gaseous SnHMe3, name: hydridotrimethyltin; ωB97M-V without VV10//ωB97X-D3(BJ); permanent dipole moment 0.55 D
O vacancy with added 2 H near the interface of HfO2 on Si(001), 0.3 Å into the amorphous HfO2 from interface 1, the upper (001) face of Si against HfO2; r2SCAN (remark: one site in one model; the passivant doesn't stay bonded at the defect; its depth differs with its charge; the same calculation in HSE06 missed its lab check); (+2/0) charge transition level above the Si VBM 0.36 eV
c-silicon, Mg_Si defect; r²SCAN with HSE06 band edges (remark: a charge may not be stable); (-/2-) CTL above the VBM 1.03 eV; (-/2-) CTL below the CBM 0.11 eV
(101) surface of α-cristobalite SiO₂ with a single-silanol density of 4.9 nm⁻², O atom (in Cl3HOTa; bonded to H and Ta; accepting an H bond from O) of the adsorbed product of the step O-TaCl4* + H2O → O-TaCl3(OH)* + HCl (earlier: TaCl5 binds at O-H and loses Cl as HCl), coverage = 0.61/nm2; r²SCAN on r²SCAN+rVV10 geometries (remark: the product may have lower forms); Bader charge on O in the ground state -1.20 e; final-state partial charge on O from Bader analysis, including the charge of the core hole -0.78 e; increase in the adsorbate's Bader electron population with the core hole (an overestimate of the charge transfer) 0.17